Computed values

orthorhombic Fe1 Pb1 in Cmmm, orthorhombic | PBEsol+DMFT | long-time d-shell moment in the paramagnet (maximum over sites): 2.111 Bohr magnetons | max. instantaneous d moment: 2.485 Bohr magnetons
V4GeTe8 in F-43m | PBEsol+DMFT | long-time d-shell moment in the paramagnet (maximum over sites): 1.223 Bohr magnetons | max. instantaneous d moment: 2.227 Bohr magnetons | quasiparticle mass enhancement factor m*/m_b: 2.667
monoclinic Bi1 Ni2 P1 Te2 in Pm, monoclinic | PBEsol+DMFT | long-time d-shell moment in the paramagnet (maximum over sites): 0.041 Bohr magnetons | max. instantaneous d moment: 0.998 Bohr magnetons | quasiparticle mass enhancement factor m*/m_b: 1.088
tetragonal Mg1 Rh1 Zr2 in P4mm, tetragonal, 6 GPa | PBEsol+DMFT | long-time d-shell moment in the paramagnet (maximum over sites): 0.038 Bohr magnetons | max. instantaneous d moment: 1.125 Bohr magnetons | quasiparticle mass enhancement factor m*/m_b: 1.015
tetragonal Pd1 Rh2 Zn3 in P4/mmm, tetragonal | PBEsol+DMFT | long-time d-shell moment in the paramagnet (maximum over sites): 0.071 Bohr magnetons | max. instantaneous d moment: 1.042 Bohr magnetons | quasiparticle mass enhancement factor m*/m_b: 1.128
cubic F6 Fe1 V1 in Fm-3m, cubic | PBEsol+DMFT (remark: not the ground state) | long-time d-shell moment in the paramagnet (maximum over sites): 4.837 Bohr magnetons | max. instantaneous d moment: 4.853 Bohr magnetons
cubic H6 Lu1 Na1 Ru1 in F-43m, cubic, +2.25% [110]/[001] shear strain | PBEsol+DMFT | long-time d-shell moment in the paramagnet (maximum over sites): 0.000 Bohr magnetons | max. instantaneous d moment: 1.280 Bohr magnetons
trigonal Ba1 O8 Pd1 V2 in P-3, trigonal, biaxial ε_∥ = +1%, (11-20) plane | PBEsol+DMFT | long-time d-shell moment in the paramagnet (maximum over sites): 0.000 Bohr magnetons | max. instantaneous d moment: 1.107 Bohr magnetons
WMoS4 in R3m | PBEsol+DMFT | long-time d-shell moment in the paramagnet (maximum over sites): 0.063 Bohr magnetons | max. instantaneous d moment: 1.726 Bohr magnetons
cubic Al2 O1 Ti6 in Fm-3m, cubic | PBEsol+DMFT | long-time d-shell moment in the paramagnet (maximum over sites): 0.124 Bohr magnetons | max. instantaneous d moment: 1.646 Bohr magnetons | quasiparticle mass enhancement factor m*/m_b: 1.276
ZrV2GaN in Cmcm | PBEsol+DMFT | long-time d-shell moment in the paramagnet (maximum over sites): 0.328 Bohr magnetons | max. instantaneous d moment: 1.891 Bohr magnetons | quasiparticle mass enhancement factor m*/m_b: 1.351
monoclinic ordered Ti0.5Zr0.5S2 in Cm, monoclinic | PBEsol+DMFT | long-time d-shell moment in the paramagnet (maximum over sites): 0.047 Bohr magnetons | max. instantaneous d moment: 1.416 Bohr magnetons